r²SCAN gives a freestanding sheet of ScInSb6Se8Te4 a mixing energy relative to isostructural ScSb3Se4Te2 and InSb3Se4Te2 sheets of 2.511 meV/atom.